When AgP4N7 (space group No. 31) is calculated with r2SCAN, the average Bader volume of Ag is 20.7 Å^3, the average Bader volume of P is 3.4 Å^3 and the average Bader volume of N is 14.7 Å^3. We ran r2SCAN on Li4SnIrO6 (space group No. 5) and found that its average Bader volume of Li is 3.1 Å^3, its average Bader volume of Sn is 9.8 Å^3, its average Bader volume of Ir is 12.2 Å^3 and its average Bader volume of O is 13.6 Å^3. When Ti3NbIn2 (space group No. 164) is calculated with r2SCAN, the average Bader volume of Ti is 12.7 Å^3, the average Bader volume of Nb is 22.4 Å^3 and the average Bader volume of In is 24.7 Å^3. We ran r2SCAN on Sr2BiIn3O8 (space group No. 160) and found that its average Bader volume of Sr is 18.2 Å^3, its average Bader volume of Bi is 25.0 Å^3, its average Bader volume of In is 12.2 Å^3 and its average Bader volume of O is 15.7 Å^3.